Calculated properties

With HSE06, we obtain for As on C's site next to Be on C's site in C (space group Fd-3m) (in its lowest form at each charge) a relaxation volume ΔV_rel of the +1 charge state, Fermi energy at the valence band edge of 10.7 Å³, a ΔV_rel (q = +1, E_F = E_C) of 11.6 Å³, a ∂E^f/∂ε_biax, (001) plane, tensile ε > 0, q = +1, E_F = VBM of -553 meV/%, a minimum ∂E_form/∂ε over orientations, uniaxial tension along [110] with lateral relaxation, charge state +1, Fermi level at E_v of -404 meV/% and a strain coefficient of the formation energy (tension positive) for uniaxial loading along [110] with free lateral relaxation, most positive over orientations, charge +1, Fermi level at E_V of -144 meV/%.

With HSE06-D3(BJ)//r²SCAN+rVV10 with a ωB97M-V cluster correction, we obtain for the reaction Si-H* + GaEt3 → Si-Et* + GaHEt2 (ligand's swap with surface hydrogen) on Si(100)-(2×1), with one H on each dimer atom (1.18 nm² cell) (remark: not checked against measurements) a ΔE_ads of the pre-reaction complex (negative when bound) of -0.69 eV, a reaction energy after byproduct desorption, relative to the separated reactants of -0.26 eV, a ΔE_rxn from separated reactants to products still adsorbed on the surface of -0.76 eV and a desorption energy of the gas-phase product of 0.50 eV.

Calculations on diffusion of interstitial Mn in orthorhombic RhSi (space group No. 62) (short axis b, intermediate axis a, long axis c) with optB86b-vdW on r²SCAN geometries yield a μ(Mn) in the lowest-energy state of 1.60 Bohr magnetons.

With r²SCAN+rVV10, we obtain for the band of the O-H stretch of OH bonded to Hf (the 2nd highest in wavenumber of 3 such; one mode per cell) at the reacting site after the step O-HfCl(OH)2* + H2O → O-Hf(OH)3* + HCl (earlier: HfCl4 binds at O-H and loses Cl as HCl, then H2O replaces the grafted group's Cl with OH, releasing HCl (twice)) on α-cristobalite SiO2(101) with a single-silanol density of 4.9 nm⁻² (in-plane cell area of 1.6 nm²) (remark: the product may have lower forms) an average bond length for the stretching mode of 0.959 angstrom and a longitudinal interatomic force constant (Cartesian IFC) of the bond of 51.2 eV/Å².

With optB88-vdW//rev-vdW-DF2, we obtain for the surface dissociation step C2H6(ad) → 2 CH3(ad) on rhodium(100) (remark: the same calculation in rev-vdW-DF2 missed its lab check) a forward barrier E_a,fwd, referenced to the adsorbed reactant of 1.76 eV and an apparent activation barrier, referenced to the gas-phase reactant of 1.40 eV.

With r²SCAN+rVV10//rev-vdW-DF2, we obtain for the reaction SiH2F2* → SiH2F* + F* on Si/Ti-terminated Ti5Si3(0001) (remark: the same calculation in rev-vdW-DF2 missed its lab check; run without spin, with rev-vdW-DF2's change with spin added; the program warned about an electronic state; the barrier may be too low, as DFT didn't follow the whole path) a forward barrier E_a,fwd, referenced to the adsorbed reactant of 0.36 eV and an apparent activation barrier, referenced to the gas-phase reactant of -2.20 eV.

With r²SCAN+rVV10, we obtain for polar Pca2₁ Hf0.5Zr0.5O2 with cation-site La and anion-site H fractions of 3.12% and 1.56% respectively (unstressed, a single quasi-random Zr16Hf15LaO63H supercell, uniform P reversal in which polar and spacer layers trade places) (remark: not checked against measurements; another path to the same state is lower) a ferroelectric switching barrier of 94.6 meV per formula unit.

Calculations on a C atom (in C5H7O2; bonded to O and 2 C; one of 2 alike) of reacted acetylacetone (enol) (split into C5H7O2 (on Y) and H (on O)) on fluorinated bixbyite Y2O3(111) with a bridging fluorine density of 3.1 × 10¹⁴ cm⁻² (adsorbed at an areal density of 0.52/nm²) with r²SCAN ΔSCF on r²SCAN+rVV10 geometries (remark: its lab check passed, but had no case like this; other products may be lower; less sure, as electrons probably drifted into a level that the hole pulls down) yield a C 1s binding energy (referenced to the vacuum level of the adsorbate-free surface, calibrated to one measured line) of 291.83 eV.